Au-Cu-Ag compound AuCu2Ag in I-4m2 by DFT (PBEsol) (remark: without LO-TO splitting) -> highest zone-center phonon frequency 198 cm⁻¹
Au-Cu compound Au7Cu2 in C2/m by r2SCAN meta-GGA -> mean distance from the Au site to its 12 nearest neighbours 2.863 Å
C16Co2F24S8 in P-1 by r2SCAN+rVV10 -> formation energy -1.14 eV per atom
cobalt gold copper nitride Co2AuCuN in P4/mmm by r2SCAN meta-GGA (remark: not the ground state) -> density of states within about 0.4 eV of the Fermi level 0.685 states/eV per atom, largest spin moment on one atom 1.634 μB